{"compound": "ordered Hg0.125Zn0.875S", "space_group": "Cm", "system": "neutral interstitial hydrogen atom (H_i), simulation box of 32 atoms", "method": "HSE06 hybrid DFT", "calculated widest gap in the density of states around EF [eV]": 1.855, "calculated energy separation between the highest filled and lowest empty states [eV]": 0.000}
{"compound": "ordered Sr2InAu3Sn3.5Ge0.5", "space_group": "I-42m", "method": "HSE06 hybrid DFT", "density of states N(E) averaged over approximately EF ± 0.4 eV [states/eV per atom]": 0.235}
{"compound": "RhAlCl6", "system": "rhodium-site platinum (PtRh) in a sheet, on 1 of 4 sublattice sites", "method": "r²SCAN+rVV10", "remark": "doubtful: it includes the strain energy of another functional's geometry", "substitution energy E_sub [eV]": 1.54}
{"compound": "HfNb2WN4", "space_group": "P-6m2", "system": "(11-20) face, 4.5 Å thick", "method": "r²SCAN+SOC", "work function Φ [eV]": 3.86}
{"compound": "lithium tetraborate", "space_group": "I41cd", "system": "oxygen-site fluorine (FO) (site 3 of 4), on 1 of 28 sublattice sites", "observed": "undoped Li2B4O7 (I41cd): optical gap = 7.3 eV (absorption edge)", "method": "DSH", "remark": "doubtful", "calculated widest gap in the density of states around EF [eV]": 5.048}
{"compound": "La4CuZn", "space_group": "P4/mmm", "method": "MACE-MPA-0 (machine-learned potential)", "remark": "without LO-TO splitting", "maximum zone-center phonon frequency (no LO-TO splitting) [cm⁻¹]": 119}
{"compound": "Zr3HfTi2GeSi2", "space_group": "Amm2", "method": "DFT-LDA", "density of states N(E) averaged over approximately EF ± 0.4 eV [states/eV per atom]": 0.763}
{"compound": "ordered GaP0.8Sb0.2", "space_group": "Cm", "system": "neutral antimony-on-gallium antisite (SbGa) (site 4 of 5), simulation box of 30 atoms", "method": "r2SCAN meta-GGA", "average outward movement of the atoms coordinating the defect site [angstrom]": 0.230, "largest displacement of a host atom [angstrom]": 0.369}
{"compound": "HfSn4Se10", "space_group": "P-3m1", "method": "rVV10", "calculated widest gap in the density of states around EF [eV]": 0.262, "calculated energy separation between the highest filled and lowest empty states [eV]": 0.262}
{"compound": "L21 FeCo2Ge", "system": "cobalt-site bismuth (BiCo), on 1 of 16 sublattice sites", "method": "r²SCAN+rVV10", "density of states N(E) averaged over approximately EF ± 0.4 eV [states/eV per atom]": 0.433, "spin polarization near the Fermi level [%]": -33.78, "total magnetization of the cell [Bohr magnetons]": 47.79, "largest local spin magnetic moment μ_spin [Bohr magnetons]": 3.175}
{"compound": "MnTe", "space_group": "I-4m2", "system": "Se substituting for Te, 1 in 16", "method": "DFT (PBEsol)", "substitution energy E_sub [eV]": -0.67}
{"compound": "RuNi4", "space_group": "Immm", "system": "(010) surface, 7.1 Å film", "method": "BEEF-vdW", "density of states N(E) averaged over approximately EF ± 0.2 eV [states/eV per atom]": 1.878}
{"compound": "La-123", "space_group": "P4mm", "system": "oxygen-site carbon (CO) (site 3 of 4), on 1 of 28 sublattice sites", "method": "optB88-vdW", "remark": "doubtful: it includes the strain energy of another functional's geometry", "substitution energy E_sub [eV]": 6.98}
{"compound": "PbHgSSe", "space_group": "P3m1", "system": "Ga substituting for Pb, 1 in 9", "method": "r²SCAN+SOC", "remark": "doubtful: it includes the strain energy of another functional's geometry", "substitution energy E_sub [eV]": 0.50}
{"compound": "NbNi3", "system": "(0001) slab, t ≈ 13 Å, outermost Nb atoms replaced with V", "method": "HSE06 hybrid DFT", "remark": "doubtful", "work function Φ [eV]": 4.47}
{"compound": "Mg3La3Au2In", "space_group": "P-62m", "method": "MS-B86bl", "density of states N(E) averaged over approximately EF ± 0.2 eV [states/eV per atom]": 0.780}
{"compound": "RbBe2F5", "space_group": "C2", "method": "DFT (PBEsol)", "Voigt–Reuss–Hill shear modulus [GPa]": 13.33, "VRH Young's modulus [GPa]": 32.02, "Poisson's ratio from the Hill-averaged bulk and shear moduli": 0.201}
{"compound": "BaZrP2", "space_group": "R-3m", "method": "r2SCAN meta-GGA", "remark": "doubtful: the average over energy may be far from the value at the Fermi level itself, and can even change the other way", "density of states N(E) averaged over approximately EF ± 0.4 eV [states/eV per atom]": 0.164}
{"compound": "TeSO4", "space_group": "Ima2", "method": "TASK", "absorption edge at α = 10 μm⁻¹ [eV]": 4.464, "spectral reflectance at 589 nm [%]": 10.90, "589 nm refractive index": 1.986, "imaginary part of the refractive index at 589 nm": 0.000, "193 nm refractive index": 2.011, "imaginary part of the refractive index at 193 nm": 0.748}
{"compound": "LaAuAs", "space_group": "P63/mmc", "system": "(11-20) surface, 4.4 Å film", "method": "N12", "density of states N(E) averaged over approximately EF ± 0.2 eV [states/eV per atom]": 0.735}
{"compound": "Hf3Te2", "space_group": "I4/mmm", "system": "hafnium-site manganese (MnHf) (10-fold site), on 1 of 15 sublattice sites", "method": "r²SCAN+rVV10", "substitution energy E_sub [eV]": 1.26}
{"compound": "MgV2O4", "space_group": "I41/amd", "system": "Ru substituting for V, 1 in 8", "method": "DFT (PBEsol)", "substitution energy E_sub [eV]": 3.84}
{"compound": "YHfP2", "system": "(11-20) slab, approximately 8 Å thick, indexed in the ordered unit cell, with Dy on the outermost Y sites", "method": "DFT (PBEsol)", "mean NN distance [angstrom]": 2.567, "geometric thickness (center to center of the outermost atoms) [angstrom]": 5.960, "minimum distance d_min from a substitution site to any atom in the rest of the slab [angstrom]": 2.734}
{"compound": "K3H2F", "space_group": "Immm", "method": "DFT-LDA", "effective mass of electrons [m_0]": 0.64}